Computed values

Task: estimate the r²SCAN result for the (321) facet of Hf₂Co (I4/mcm).
Answer: surface energy 2.18 J/m²

Q: What does r²SCAN give for the (110) surface of Ti6Ga2O (Fm-3m)?
A: The surface energy is 2.19 J/m².

Q: What does r²SCAN give for the (111) facet of Al₁₁Se₁₆ (P4̄m2)?
A: The surface energy is 0.34 J/m².

Task: estimate the r²SCAN result for the (201) facet of TiMo₇ (P4/mmm).
Answer: surface energy 3.21 J/m²

Task: estimate the r²SCAN result for the (103) facet of V₅SiB₂ T2 phase.
Answer: surface energy 3.39 J/m²

Q: What does r²SCAN give for the (001) facet of GaAl₃N₄ (Pm)?
A: The surface energy is 2.17 J/m².

Q: What does r2SCAN+rVV10 give for the (213̄0) facet of InGaSe₃ (P6₁)?
A: The surface energy is 0.51 J/m².

Q: What does r²SCAN give for the (001) facet of TlCu₄S₃ (P4/mmm)?
A: The surface energy is 0.21 J/m².

Task: estimate the r²SCAN result for the (010) facet of K₃Cd₂SbO₆ (C2/m).
Answer: surface energy 0.64 J/m²

Task: estimate the r²SCAN result for the (112) facet of Ta₂Si (I4/mcm).
Answer: surface energy 2.66 J/m²

Q: What does r²SCAN give for the (112) facet of BaW₂O₆ (C2/m)?
A: The surface energy is 0.74 J/m².

Task: estimate the r2SCAN+rVV10 result for the (210) facet of YSbTe (Pnma).
Answer: surface energy 0.81 J/m²

Q: What does r²SCAN give for the (311̄) facet of Sr₃CaN₂Cl₂ (Cm)?
A: The surface energy is 0.50 J/m².

Task: estimate the PBEsol result for the (0001) facet of LiAcBi (P6̄m2).
Answer: surface energy 0.86 J/m²

Q: What does r2SCAN+rVV10 give for the (001) facet of Pr₃Mg₇In₄ (C2/m)?
A: The surface energy is 1.01 J/m².

Task: estimate the r²SCAN result for the (012) facet of Tb₃Ag₃Ga₈ (Immm).
Answer: surface energy 1.08 J/m²

Task: estimate the r2SCAN+rVV10 result for the (201̄) facet of Cu₂TiTe₃ (C2/m).
Answer: surface energy 0.29 J/m²

Task: estimate the r2SCAN+rVV10 result for the (100) facet of In₄Te (I4/m) (remark: perhaps lowered by a distortion).
Answer: surface energy 0.44 J/m²

Task: estimate the r2SCAN+U result for the (100) facet of Zn₂Ni₃O₈ (C2/m) (no spin).
Answer: surface energy 0.65 J/m²

Q: What does r²SCAN give for the (310) surface of CdSc2S4 (Fd-3m)?
A: The surface energy is 0.76 J/m².

Task: estimate the r²SCAN result for the (100) facet of Tm₂MgGe₂ (P4/mbm).
Answer: surface energy 1.31 J/m²

Task: estimate the r²SCAN result for the (111) surface of Sc5Si6 (Cmmm).
Answer: surface energy 1.19 J/m²

Task: estimate the r²SCAN result for the (111) facet of B-Nb₂O₅.
Answer: surface energy 0.78 J/m²

Task: estimate the r2SCAN+rVV10 result for the (401̄) facet of Mg₂Sn₂AsP₃ (C2).
Answer: surface energy 0.92 J/m²

Task: estimate the r2SCAN+rVV10 result for the (100) facet of MgCdSn₂P₄ (I4̄).
Answer: surface energy 0.89 J/m²

Q: What does r2SCAN+rVV10 give for the (101) facet of Ga₄SnSb₂S (I4̄2m)?
A: The surface energy is 0.69 J/m².

Task: estimate the r²SCAN result for the (213̄4) facet of Bi₃ScS₆ (R3̄).
Answer: surface energy 0.34 J/m²

Q: What does r²SCAN give for the (100) surface of AlTi2O5 (Cmcm)?
A: The surface energy is 1.10 J/m².

Task: estimate the r²SCAN result for the (111) facet of LaOS (Cmce).
Answer: surface energy 0.81 J/m²

Q: What does r²SCAN give for the (110) facet of BaPdGe₂ (Cmcm)?
A: The surface energy is 0.72 J/m².

Q: What does r²SCAN give for the (001) facet of Sr₂Ca(BO₃)₂ (C2/m)?
A: The surface energy is 0.61 J/m².

Task: estimate the r²SCAN result for the (10-1) surface of Ca2AlNbO6 (P21/c).
Answer: surface energy 1.52 J/m²